First-principles data

## WMoSe$_{4}$ in Pmmn, #59, [010] axis strained uniaxially by -1%
MACE-MPA-0+D3(BJ) (machine-learned potential) results
remark: without LO-TO splitting
ω$_{max}$(Γ): 322 cm⁻¹